First-principles data

We ran r2SCAN+rVV10 on a free-standing (111) slab of polar orthorhombic (Pca21) HfO2 with 6 cation layers (polar axis c, with 1 × (OH⁻ added on the positive face and H⁺ added on the negative face), doped with 1 Si for Hf per 45 Å² cell, dopants in the outermost cation layer at the polarization's negative face) (remark: not checked against measurements; includes a lasting rearrangement of the host) and found that its Si solution energy E_sol (α-cristobalite as source, monoclinic HfO2 as by-product) is 0.862 eV per Si.
When a free-standing (-111) film of 6 cation layers cut from monoclinic (P21/c) ZrO2 (with 2 H2O taken up on each face, doped with 1 Si for Zr per 44 Å² cell, dopants in the outermost cation layer) is calculated with one-shot HSE06 on r2SCAN+rVV10 orbitals and geometries (remark: not checked against measurements; includes a lasting rearrangement of the host), the Si solution energy E_sol (α-cristobalite as source, monoclinic ZrO2 as by-product) is 0.848 eV per Si.
We ran r2SCAN+rVV10 on a free-standing (-111) slab of monoclinic (P21/c) Hf0.5Zr0.5O2 with 6 cation layers (Hf and Zr in alternate planes, with 2 H2O taken up on each face, doped with 1 Si for Hf per 44 Å² cell, dopants in the middle layers) (remark: not checked against measurements) and found that its Si solution energy E_sol (α-cristobalite as source, monoclinic HfO2 as by-product) is 2.087 eV per Si.